Task: estimate the LC-ωPBE-D3(BJ)/SMD//B3LYP-D4 with no outer waters result for the aqueous conversion of [WO2(C4H4O6)(OH)]⁻ (distorted octahedral, singlet, ligand bound by 1 alcohol O and 2 carboxyl O, protonated at alcohol O and carboxyl O) to [WO2(C4H4O6)(OH)]⁻ (trigonal bipyramidal, singlet, ligand bound by 1 alcohol O and 1 carboxyl O, protonated at alcohol O and carboxyl O) (ligand, in any protonation state: L-tartrate) (remark: not checked against measurements).
Answer: standard Gibbs energy change at 25 °C -0.2 kJ/mol

Task: estimate the r2SCAN-D4/SMD//B3LYP-D4 with 12 explicit outer waters result for the aqueous complex-formation reaction Ag(H2O)4⁺ + C2H3O2⁻ = Ag(C2H3O2)(H2O)2⁰ + 2 H2O (ligand, in any protonation state: acetate) (remark: the same calculation in ωB97M-V/SMD missed its lab check; the method's mean absolute error on like measurements is 1.9 log units).
Answer: log10 of the binding constant at 25 °C 0.2

Q: What does hybrid DFT (HSE06) give for a 2Si+1Ga-backed N dangling-bond trap near Si3N4 on polar-face GaN (1.1 Å into the amorphous Si3N4 from interface 1, the Ga face, (0001), of GaN against Si3N4, total charge 0, reaction: N-H + H′2 → N-H′ + HH′) (remark: one path at one site in one model; not checked against measurements)?
A: The energy of the initial state relative to the neutral passivated site alone and H2 in the gas is 0.89 eV, the energy of the transition state relative to the neutral passivated site alone and H2 in the gas is 3.84 eV and the energy of the final state relative to the neutral passivated site alone and H2 in the gas is 0.89 eV.

Q: What does LAK on r2SCAN geometries give for an O atom (bonded to 1 In, 1 Ga and 1 Zn; 2.94 Å from the defect) at an O vacancy holding one H (charge -1; as H on metal; the missing O was bonded to 2 In and 2 Zn; nearest metals Zn at 1.5 Å, Zn at 2.1 Å, In at 2.5 Å, In at 2.5 Å and In at 2.9 Å) in amorphous oxide with a metal composition of In:Ga:Zn = 2:1:1 (remark: such values missed their lab check; a learned potential made the glass; it may ionize in a larger cell; metals trap two of the electrons, and in HSE06 such forms are almost never as stable as charge +1; includes a lasting rearrangement of the glass)?
A: The quadrupole coupling C_Q of ¹⁷O is 4.86 MHz.

Q: What does r2SCAN+rVV10 give for tetragonal HfO2:La,Mo (P42/nmc, 6.25% La and 3.12% Mo relative to all cations) (zero external stress, random alloy modelled by one Hf29La2MoO64 SQS) (remark: this method missed its lab check; the tetragonal cell is distorted, and is tetragonal only on average)?
A: The mean static permittivity (at fixed strain) is 35.3, the lowest principal static permittivity (at fixed strain) is 22.6, the middle principal static permittivity (at fixed strain) is 36.2 and the highest principal static permittivity (at fixed strain) is 47.2.

Task: estimate the r2SCAN with HSE06 band edges result for tungsten substituting for gallium in CuAu-I GaAlAs2 (ordered alloy, under the most favorable growth conditions for the defect, Δμ_W = 0 eV and Δμ_Ga = -0.75 eV relative to the elemental phases) (remark: the defect may not keep this charge in a larger cell; not checked against measurements).
Answer: formation energy with Fermi level at valence band top (charge -2) 7.07 eV

Task: estimate the DFT (r2SCAN) result for a vacant oxygen site in indium gallium zinc oxide (P2/m) (cation-ordered structure, O site coordinated by 3 In + 1 Zn, average distance 2.12 Å, total magnetic moment 0 μB for q = +2 and 1 μB for q = +1, metastable configuration for q = +2) (remark: one charge is never the lowest (negative U)).
Answer: mass-weighted displacement ΔQ between the charge states (+2/+1) 6.60 amu^½ Å and largest displacement of an atom between the charge states (+2/+1) 0.54 Å

Q: What does one-shot HSE06 on r2SCAN+rVV10 orbitals and geometries give for a free-standing (111) film of 5 cation layers cut from rhombohedral (R3) HfO2 (indexed on a 5.1 × 5.1 × 5.1 Å cell, with 1 × (OH⁻ added on the positive face and H⁺ added on the negative face) per 44 Å² cell, faces named by its polarization as cut) (remark: not checked against measurements; the film left that phase as it relaxed, and what it became depends on the search; rough, as the bare film leaves this phase)?
A: The energy change from the bare film (per pair of charges put on the faces, taking up H2O, negative if favorable) is -2.030 eV.

Task: estimate the RPBE ΔSCF on r2SCAN+rVV10 geometries result for a Cl atom (in Cl3MoO; bonded to Mo, and to Ir of the surface; Cl-Mo 2.51 Å, Cl-surface Ir 2.40 Å) of reacted MoOCl4 (split into Cl3MoO (on Ir) and Cl (on Ir)) on bare (111)-oriented iridium surface (adsorption density 0.98 nm⁻²) (remark: not checked against measurements; other products may be lower).
Answer: core-level Cl 2p3/2 binding-energy shift (relative to Cl bonded to Mo in gaseous MoOCl4, after adding the adsorbate-free surface's work function) -2.06 eV

Q: What does rev-vdW-DF2//r2SCAN+rVV10 give for hydroxyl-terminated alpha-Al2O3 (0001) (15.3 bridging OH per nm²) at a HF coverage of 0.7 per nm² (simulation cell with a 1.37 nm² cross-section parallel to the surface) (remark: a rebuilt layer, which a real surface needn't reach)?
A: The shift of the vacuum level from the unmodified surface (against the potential deep in the slab) is 0.07 eV.

Task: estimate the r2SCAN+rVV10 result for one Ne atom in a-SiOCN (11 at.% H, Si40O40N18C10H14 supercell) (bottleneck in one cell, ring of 9 Si + 1 C + 3 N + 5 O, center 2.07 Å from the closest atom of the pristine glass, closest contact d(Ne–H) = 2.28 Å) (remark: the glass is a bond-switching model).
Answer: length of the hop over the barrier 8.4 Å, largest net move of an atom of the glass in the hop over the barrier 0.1 Å, barrier of that single hop from its shallower side (at coarser settings) 0.48 eV and barrier of that single hop from its deeper side (at coarser settings) 0.48 eV

Q: What does r2SCAN+rVV10 give for one adsorbed Al atom on an Au(111) substrate (remark: this method missed its lab check on metal adatoms)?
A: The adsorption energy from the free atom (negative if bound) is -3.529 eV.

Task: estimate the hybrid DFT (HSE06) result for polar orthorhombic (Pca21) Hf0.5Zr0.5O2 with La on 6.25% of the cation sites, Si on 3.12% of the cation sites and compensating vacancies on 1.56% of the O sites (stress-free, one quasi-random Zr15Hf14La2SiO63 cell, single domain, axis 1 the long one and 3 along the polarization as counted from fluorite) (remark: not checked against measurements).
Answer: piezoelectric constant d33 -1.4 pm/V, piezoelectric constant d31 -3.1 pm/V, piezoelectric constant d32 -2.6 pm/V, piezoelectric constant d15 0.1 pm/V, piezoelectric constant d24 9.6 pm/V and piezoelectric constant d33,f of a clamped film (along c) -3.20 pm/V

Task: estimate the harmonic transition-state theory on optB88-vdW//rev-vdW-DF2 result for detachment of CH2CCH2 from surface-bound Co(CH2CCH2), with both CH2CCH2 and Co staying adsorbed, on Co(0001) (remark: the same calculation in rev-vdW-DF2 missed its lab check on barriers; the program warned about an electronic state).
Answer: log10 of the forward rate constant in s⁻¹ (200 °C) 8.8, log10 of the forward rate constant in s⁻¹ (300 °C) 9.5, log10 of the forward rate constant in s⁻¹ (400 °C) 10.0 and log10 of the backward rate constant in s⁻¹ (300 °C, per site at unit coverages) 10.7

Q: What does r2SCAN+rVV10 give for an F atom (bonded to C; one of 6 alike) of intact adsorbed hexafluorobutadiene on bare RuAl(110) surface (adsorption density 1.00 nm⁻²) (remark: at best metastable, as a reacted form is lower)?
A: The bond length F-C is 1.36 Å and the height above the adsorbate-free surface's top heavy atom is 2.8 Å.

Q: What does LAK on r2SCAN geometries give for an O atom (bonded to 3 Zn; 3.31 Å from the defect) at an O vacancy (charge +2; the missing O was bonded to 4 Zn; nearest metals Zn at 2.4 Å, Zn at 2.5 Å, Zn at 2.5 Å, Zn at 2.6 Å and Zn at 2.8 Å) in amorphous indium zinc oxide with an atomic In:Zn ratio of 1:3 (remark: such values missed their lab check; a learned potential made the glass; the sign means little, as η is near 1)?
A: The quadrupole coupling C_Q of ¹⁷O is -4.22 MHz.